Calculated properties

HSE06-D3(BJ)//r2SCAN+rVV10 gives the reaction Co* + 2 Cl* + DME(g) → Co vacancy + CoCl2(DME)(g) (DME = 1,2-dimethoxyethane) at a top Co atom (originally bonded to 5 Cl) on CoCl2(10-14) (1.49 nm² cell) (remark: not checked against measurements) an overall energy of reaction per atom etched of 1.61 eV.
B2GP-PLYP-D3(BJ)//ωB97X-D3(BJ) gives the gas-phase dissociation AlH(tBu) → Al(tBu) + H (remark: not checked against measurements) a D_0 of 1.96 eV.
RPBE gives the Ru(0001)/bcc Ta(110) CSL heterointerface containing Si (area per solute 0.76 nm², surface cell ratio 6:5, relative rotation 19.5°, residual Ta strain 0.2% / -1.8%) (remark: not checked against measurements; an idealized interface, with no sites tried inside the Ta) a solute binding energy at the most stable site relative to a substitutional site in bulk Ru, negative if bound of -0.44 eV.
ωB97M-V//ωB97X-D3(BJ) gives the gas-phase dissociative ionization e⁻ + BH2(vinyl) → BH(vinyl) + H⁺ + 2 e⁻ (remark: not checked against measurements) a reaction threshold energy from thermochemistry at 0 K of 17.82 eV.
RPBE//rev-vdW-DF2 predicts that atomic N adsorbed on Ru(0001) precovered with 1.3 PhEt per nm² (1.59 nm² cell, PhEt: ethylbenzene) (remark: the same calculation in rev-vdW-DF2 missed its lab check on clean surfaces) has a formation energy relative to NH3(g) and H2(g) of 0.05 eV.
ωB97M-V without VV10//ωB97X-D3(BJ) predicts that gaseous BCl2(OMe) (name: dichloro(methoxy)borane) (remark: not checked against measurements) has an isotropic static electronic polarizability of 8.73 Å^3.
DFT (r2SCAN) gives a Zn atom (bonded to 4 O; 3.72 Å from the defect) at interstitial H (charge -1; as H on metal; nearest metals Zn at 1.6 Å, Zn at 1.7 Å, Zn at 2.7 Å, Zn at 2.8 Å and In at 2.8 Å) in In-Zn-O in the amorphous phase (In:Zn at. ratio 1:5) (remark: not checked against measurements; a learned potential made the glass; usually not the lowest form at this charge; without the cell's charged background, about 0.2 eV higher per unit of positive charge; with the core hole its sign may differ) a Zn 1s XPS binding energy shift (initial-state approximation) referenced to the mean of all Zn sites in the defect-free film of -0.12 eV and an initial-state Zn 1s core-level shift (CLS) from the same atom's binding energy in the pristine structure of -0.37 eV.
HSE06 ΔSCF on r2SCAN+rVV10 geometries predicts that a surface Si atom (bonded to 3 Si, and to C of the adsorbate; 0.4 Å below the adsorbate-free surface's top heavy atom) beside intact adsorbed acetic acid on bare Si(100) p(2×2) surface with tilted dimers (adsorbed at a surface density of 0.85 × 10¹⁴ per cm²) has a Si 2p3/2 core-level binding energy (CLBE, from the surface's pre-adsorption vacuum level, aligned to one measured peak) of 104.20 eV and a Si 2p3/2 core-level shift with respect to the substrate line of -0.09 eV.
DFT-LDA gives aluminum-doped Hf0.5Zr0.5O2 in the polar Pca2_1 phase, Al on 6.25% of cation sites with compensating V_O on 1.56% of O sites ((001) epitaxial film, biaxial strain of +2%, alloy modelled by one Hf15Zr15Al2O63 SQS, spatially uniform switching by oxygen transit through the metal planes, via Pbcm) (remark: the same calculation in r2SCAN+rVV10 missed its lab check; real films switch at far lower fields) a homogeneous-switching coercive field from the path's steepest slope, forward of 18.1 MV/cm and an ideal coercive field from the steepest point of the switching energy profile, backward of 15.6 MV/cm.
r2SCAN on r2SCAN+rVV10 geometries gives a Zn atom (in C2H5Zn; bonded to C, and to 3 O of the surface) of reacted ZnEt2 (split into C2H5Zn (on O) and C2H5 (on Al)) on bare α-Al2O3 (0001) substrate (adsorbed at a surface density of 0.73 × 10¹⁴ per cm²) (remark: other products may be lower) a Bader charge on Zn in the ground state of 1.07 e, a Bader charge of Zn with the core hole (hole charge included) of 1.64 e and a number of electrons gained by the adsorbate on core-hole formation from Bader analysis, which overestimates the charge transfer of 0.20.
RPBE at r2SCAN's lattice predicts that a defect pair of oxygen incorporated on the nitrogen sublattice and carbon incorporated on the silicon sublattice in beta-Si3N4 (q = -2, point group C1) has an average distance between the defect O atom and 2 neighboring Si atoms of 1.627 Å and an average distance between the defect C atom and 2 neighboring N atoms of 1.454 Å.
HSE06-D3(BJ) on r2SCAN+rVV10 geometries gives one H2 molecule on free-standing monolayer h-BN with a divacancy (remark: r2SCAN+rVV10 missed its lab check on the few such cases measured; the molecule can also react with the sheet) an energy of the physisorbed state relative to the separated adsorbate and surface of -0.064 eV.
RPBE//r2SCAN+rVV10 predicts that amorphous HfO2 with 6.7 OH per nm², after replacing 1.7 OH per nm² by Br (1.20 nm² cell) (remark: a rebuilt layer, which a real surface needn't reach; one patch of a glass that a learned potential made) has a modification-induced vacuum level shift, measured against the potential deep inside the slab of 0.99 eV.
HISS gives interstitial H at the interfaces of SiO2 with both polar surfaces of 4H-SiC (1.2 Å into the amorphous SiO2 from interface 1, the Si face, (0001), of 4H-SiC against SiO2, bonded to 1 C at charge +2, bonded to 1 Si at charge -1, Fermi level at the VBM of 4H-SiC, against H2 molecules) (remark: one site in one model; not checked against measurements) a formation energy (q = +1) of -2.62 eV and a formation energy (q = 0) of -0.69 eV.
harmonic transition-state theory on RPBE//rev-vdW-DF2 gives the reaction NH2* + NH* → NH3* + N* on N-terminated ε-TaN(10-11) a lg(k_f/s⁻¹) at 200 °C, site-normalised, unit coverages of -0.9, a lg(k_f/s⁻¹) at 300 °C, site-normalised, unit coverages of 1.5, a lg(k_f/s⁻¹) at 400 °C, site-normalised, unit coverages of 3.2 and a log10 of the reverse rate coefficient in s⁻¹ per surface site at 300 °C, for unit coverages of the reacting species of 9.8.
PBEsol with a finer k-mesh on r2SCAN+rVV10 geometries predicts that an MFM capacitor of P4mm-phase PbZr0.5Ti0.5O3 (001) with its O-terminated RuO2(101) top and bottom electrodes shorted (11 cation planes thick, ending in PbO, ordered alloy, rutile RuO2 strained to fit the film, single domain) (remark: the same calculation in HSE06 missed its lab check; the electrode is strained by up to 5.5%; an interface reacted) has an electron barrier Φ_e at the interface with negative bound polarization charge of 1.57 eV, an n-type Schottky barrier with polarisation pointing towards the interface of 0.83 eV, an E_F − E_V at the interface that the polarisation points away from of 0.83 eV and a Schottky barrier for holes Φ_Bp (P toward the contact) of 1.58 eV.
PBEsol + Landauer transport predicts that Si on the Al site at the Σ3 (111)[1-10] symmetric tilt grain boundary of CsCl-type RuAl (solute coverage of 3.24 nm⁻²) (remark: the same calculation in r2SCAN missed its lab check on pure metals' clean boundaries; the solute hardly binds there; the solute's site lies off the boundary plane; may not be converged) has an excess specific resistance relative to the clean boundary of -0.080 fΩ m², a Sharvin-corrected specific resistance of 1.42 fΩ m², a ⟨R⟩, average electron reflection probability of 66.2 % and a Landauer–Büttiker conductance per unit area of 0.4674 ×10¹⁵ S/m².
rev-vdW-DF2 predicts that an ordered monolayer of the amine C6H7N (R-NH2 → RNH2*, R = phenyl) on unmodified copper (111) (coverage 5.21 molecules nm⁻², 2 per surface cell) (remark: this kind of calculation missed its lab check; not every molecule is bonded to the surface) has a height of the monolayer's topmost atom above that of the uncoated surface, excluding hydrogen atoms of 7.1 Å.
r2SCAN-D4/SMD//B3LYP-D4 gives Y-O bond breaking by HF(aq) in Y2O3 modeled as an YF2(H2O)-OY(OH)2(H2O) cluster (pathway with the entering group first bound to the metal, at 1 M etchant with 3 more explicit waters) (remark: this method missed its lab check; in ωB97M-V/SMD it lies below a neighboring minimum, so is no barrier from that side; includes the metal's uptake of water; the metal may hold too few waters; forms with a further bridge, which can be much lower, were left out) a ΔG(TS2, 2 H transfers) vs. separated reactants at 25 °C of -93.9 kJ mol⁻¹.
transition-state theory on rev-vdW-DF2//r2SCAN+rVV10 predicts that the reaction Ru(EtCp)(dmpd) → C14H19Ru* + H* (by C-H scission; Ru(EtCp)(dmpd) = (2,4-dimethylpentadienyl)(ethylcyclopentadienyl)ruthenium) on Cu2O(100) with 5.6 bridging OH/nm² (model of native copper oxide) (in-plane cell area 1.43 nm², pressure of the gas 10 Pa) (remark: this method missed its lab check on sticking probabilities; a by-product's leaving isn't counted; crowded by its periodic images; the product can fall back, so it assumes a further step that takes 1 s; with estimated vibrations) has a log10(net TOF / s⁻¹) at 150 °C, without competing reactions of -17.4, a log10(net TOF / s⁻¹) at 250 °C, without competing reactions of -16.9, a log10(net TOF / s⁻¹) at 350 °C, without competing reactions of -16.6 and a log10(net TOF / s⁻¹) at 450 °C, without competing reactions of -16.3.
rev-vdW-DF2 gives the CH2OH* fragmentation step giving CH2* + OH* on an Ir(111) slab (remark: not checked against measurements) a ΔE_rxn (species adsorbed separately) of 0.11 eV.
DFT (r2SCAN) gives a free-standing 0.71 nm thick (100) film of CoSi2 (space group Fm-3m) (5 atomic layers, both faces Si-terminated, with 7.1 H atoms/nm² adsorbed in an ordered layer on the top face) a geometry-optimised interlayer separation (layers 1 and 2 from the top) of 1.282 Å, a geometry-optimised interlayer separation (layers 2 and 3 from the top) of 1.349 Å and a geometry-optimised interlayer separation (layers 3 and 4 from the top) of 1.312 Å.
B2GP-PLYP-D3(BJ)//ωB97X-D3(BJ) gives the reaction ReO2F2(g) → ReOF2(g) + O(g) (remark: not checked against measurements) a D_0 of 5.82 eV.
B3LYP-D4/C-PCM with no outer waters gives [Ir(NH3)2(H2O)4]⁴⁺(aq) (octahedral, one unpaired electron) an internuclear distance between the most positively charged H and the O bonded to it of 0.980 Å, a zero-point energy of 488.8 kJ mol⁻¹ and a CN(Ir) of 6.
PBEsol ΔSCF on HSE06 geometries predicts that a Si atom (bonded to 4 O at 1.59 to 1.66 Å; 0.1 Å into the amorphous HfO2 from the SiO2/HfO2 interface nearest the channel's upper face) in a stack of La-doped HfO2/SiO2/Si(001) (remark: atoms' shifts narrowly missed their lab check; one small model of the interface; the frozen core made Si's shifts 12% too large in test molecules; includes this model's interface dipole) has a Si 2p CLS vs. mean BE inside the Si of 2.41 eV, a Si 2p XPS shift (initial-state part, referenced to the average peak position inside the Si) of 0.55 eV and a screening contribution to the Si 2p binding energy shift relative to the average in the interior of the Si layer of 1.86 eV.
HSE06 on r2SCAN geometries predicts that a Zn atom (neighbours O at 1.80, 1.88 and 2.20 Å; nearest metal Zn at 2.90 Å; 2.41 Å from the defect) at an O vacancy (charge +2; the missing O was bonded to 2 Ga and 3 Zn; nearest metals Zn at 2.1 Å, Ga at 2.2 Å, Zn at 2.4 Å, Zn at 2.4 Å and Ga at 2.8 Å) in a-InGaZnO4 at a low density of 5.53 g/cm³ (remark: such values missed their lab check; a learned potential made the glass; includes a lasting rearrangement of the glass) has a ⁶⁷Zn quadrupole coupling constant (C_Q) of -54.6 MHz and an electric-field-gradient (EFG) asymmetry η of 0.61.
PBE0-D3(BJ)//ωB97X-D3(BJ) predicts that the gas-phase dissociation ZnEt(nBu) → ZnEt + nBu (remark: not checked against measurements) has a D_0 of 2.73 eV.
r2SCAN+rVV10 gives the (111) surface of brookite (Pbca) TiO2 (long axis a, with water at a chemical potential of -1.5 eV from a free molecule's energy at 0 K, lowest termination found) (remark: not checked against measurements) a surface energy of 1.22 J/m² and a water coverage of 0 H2O per nm².
r2SCAN+rVV10 with PBEsol's Born charges and ε∞ gives Ba-doped Sr3Ti2O7 (Ruddlesden-Popper phase, 1 Sr replaced per 2 formula units) (stress-free, space group Cmmm, the ideal Ruddlesden-Popper cell's axes a ≤ b, single domain at 0 K and fixed strain) (remark: this method missed its lab check) a smallest principal static dielectric constant ε_s,min of 28.9, an intermediate principal static dielectric constant of 186 and a highest principal value of the static permittivity tensor of 190.
HSE06 on r2SCAN geometries predicts that InGaZnO4 (space group R3m) doped with 1.4×10²¹ cm⁻³ Nb on 11.1% of the In sites (crystalline, separate Ga and Zn layers, periodic dopants (q = 0, site sym. m), undoped r2SCAN cell, w/o SOC) (remark: not checked against measurements; another form is close in energy, and other methods may prefer it) has a mean energy of the second-lowest minority-spin Nb d level in the conduction band (above the valence band edge) of 5.85 eV, a bottom of the second-lowest minority-spin Nb d level in the conduction band (above the valence band edge) of 5.37 eV, a top of the second-lowest minority-spin Nb d level in the conduction band (above the valence band edge) of 6.12 eV, a filling of the second-lowest minority-spin Nb d level in the conduction band of 0.0 % and a share on Nb of the second-lowest minority-spin Nb d level in the conduction band of 52 %.
RPBE//rev-vdW-DF2 predicts that the reaction Al(Me-amd)(CH3)2* → Al(CH3)2* + Me-amd* on Rh(111) (Me-amd: N,N'-dimethylacetamidinate) (remark: this method puts whole depositions too far uphill) has a ΔE_rxn (species adsorbed separately) of -0.24 eV.
optB88-vdW//PBE0-D3(BJ) predicts that the gas-phase reaction EtCpH → EtCp + H (EtCpH: 1-ethylcyclopentadiene) (remark: not checked against measurements) has a molar reaction enthalpy at 298 K of 329.1 kJ mol⁻¹.